Computed values

LiLa$_2$FeO$_6$ in R-3, no. 148
functional: HSE06
remark: not the ground state; without LO-TO splitting
highest phonon wavenumber at q = 0 (without LO–TO splitting): 701 cm⁻¹

Li$_2$CrOBr$_5$ in Cm, no. 8
functional: GGA-PBEsol
remark: without LO-TO splitting
highest phonon wavenumber at q = 0 (without LO–TO splitting): 1073 cm⁻¹

TaAg$_2$Al$_3$ in P4mm, no. 99
functional: GGA-PBEsol
remark: without LO-TO splitting
highest phonon wavenumber at q = 0 (without LO–TO splitting): 298 cm⁻¹

InGeGaTe$_3$ in I4mm, no. 107, (100) plane strained biaxially by +2%
functional: r²SCAN
remark: without LO-TO splitting
highest phonon wavenumber at q = 0 (without LO–TO splitting): 157 cm⁻¹

FeAuBi$_3$ in P2$_1$/m, no. 11
functional: PET-OMat-S (machine-learned potential)
remark: without LO-TO splitting
highest phonon wavenumber at q = 0 (without LO–TO splitting): 227 cm⁻¹

thortveitite (scandium pyrosilicate) in C2/m, no. 12
functional: GGA-PBEsol
remark: without LO-TO splitting
highest phonon wavenumber at q = 0 (without LO–TO splitting): 1129 cm⁻¹

Ge$_5$C in P-6m2, no. 187, cell parameters taken from Si$_5$C
functional: PET-OMAD-S (machine-learned potential)
remark: without LO-TO splitting
highest phonon wavenumber at q = 0 (without LO–TO splitting): 689 cm⁻¹

GaAlP2 in R-3m
functional: GGA-PBEsol
remark: without LO-TO splitting
highest phonon wavenumber at q = 0 (without LO–TO splitting): 463 cm⁻¹

B-tantalum(V) oxide in C2/c, no. 15, (001) plane strained biaxially by -0.5%
functional: r²SCAN
remark: without LO-TO splitting
highest phonon wavenumber at q = 0 (without LO–TO splitting): 962 cm⁻¹

NbAsS in Immm, no. 71, uniaxial strain ∥ [001]: +3%, transverse dimensions constant
functional: GGA-PBEsol
remark: without LO-TO splitting
highest phonon wavenumber at q = 0 (without LO–TO splitting): 306 cm⁻¹

CsKLi$_4$AsP in Pmm2, no. 25
functional: r²SCAN
remark: without LO-TO splitting
highest phonon wavenumber at q = 0 (without LO–TO splitting): 462 cm⁻¹

LaNiBi in P63/mmc
functional: PET-OMat-S (machine-learned potential)
remark: without LO-TO splitting
highest phonon wavenumber at q = 0 (without LO–TO splitting): 180 cm⁻¹

MgIrAgAl in F-43m, on the lattice of MgIrRhAl
functional: r²SCAN
remark: without LO-TO splitting
highest phonon wavenumber at q = 0 (without LO–TO splitting): 359 cm⁻¹

CsTlCu$_2$Br$_3$Cl in P1, no. 1
functional: GGA-PBEsol
remark: without LO-TO splitting
highest phonon wavenumber at q = 0 (without LO–TO splitting): 363 cm⁻¹

CoCuAl$_2$ in Imm2, no. 44
functional: HSE06
remark: without LO-TO splitting
highest phonon wavenumber at q = 0 (without LO–TO splitting): 394 cm⁻¹

Hf$_2$CrN$_3$ in Immm, no. 71, (001) plane strained biaxially by +0.75%
functional: GGA-PBEsol
remark: without LO-TO splitting
highest phonon wavenumber at q = 0 (without LO–TO splitting): 626 cm⁻¹

HfZrS$_2$Te$_2$ in Cm, no. 8, (100) plane strained biaxially by -1%
functional: r2SCAN+D3(BJ)
remark: without LO-TO splitting
highest phonon wavenumber at q = 0 (without LO–TO splitting): 312 cm⁻¹

HfWGaC in P-3m1, no. 164
functional: PET-OMAD-S (machine-learned potential)
remark: without LO-TO splitting
highest phonon wavenumber at q = 0 (without LO–TO splitting): 641 cm⁻¹

Sc$_2$CuIn in P4/mmm, no. 123
functional: PET-MAD-S 1.6 (machine-learned potential)
remark: without LO-TO splitting
highest phonon wavenumber at q = 0 (without LO–TO splitting): 234 cm⁻¹

NaAgLiSb in P6$_3$mc, no. 186
functional: AM05
remark: without LO-TO splitting
highest phonon wavenumber at q = 0 (without LO–TO splitting): 329 cm⁻¹

Pd4Al3 in Immm
functional: r²SCAN
remark: without LO-TO splitting
highest phonon wavenumber at q = 0 (without LO–TO splitting): 344 cm⁻¹

tellurium(VI) oxide (TeO$_3$) in R-3c, no. 167
functional: r²SCAN
remark: without LO-TO splitting
highest phonon wavenumber at q = 0 (without LO–TO splitting): 860 cm⁻¹

Mg3CdO4 in Cmmm
functional: r²SCAN
remark: without LO-TO splitting
highest phonon wavenumber at q = 0 (without LO–TO splitting): 594 cm⁻¹

Zr$_2$HgI$_2$Br$_2$ in C2/m, no. 12
functional: LDA
remark: doubtful: it relaxed to a cell whose proportions differ from the given one's by over 8%; without LO-TO splitting
highest phonon wavenumber at q = 0 (without LO–TO splitting): 258 cm⁻¹